Simulation summary

* MnC18N5H16O4 in P-1, uniaxial strain ∥ [001]: +3%: RS-DDH magnetic moment 0.09 μB/atom